Calculated properties

We ran DFT (r2SCAN) on NbPtGa (F-43m, #216) (evaluated at temperature T = 300 K) and found that its ω at 50% κph accumulation (100 nm grains) is 95 cm^-1 and its ω at 90% κph accumulation (100 nm grains) is 174 cm^-1.
We ran DFT (r2SCAN) on λ-NdBO3 (evaluated at temperature T = 600 K) and found that its ω at 50% κph accumulation (100 nm grains) is 79 cm^-1 and its ω at 90% κph accumulation (100 nm grains) is 590 cm^-1.
When half-Heusler ErNiSb (F-43m, #216) (evaluated at temperature T = 300 K) is calculated with DFT (r2SCAN), the ω at 50% κph accumulation (100 nm grains) is 84 cm^-1 and the ω at 90% κph accumulation (100 nm grains) is 148 cm^-1.
When Ca2NiN2 (I4/mmm) (at 300 K) is calculated with DFT (r2SCAN), the ω at 50% κph accumulation (100 nm grains) is 129 cm^-1 and the ω at 90% κph accumulation (100 nm grains) is 248 cm^-1.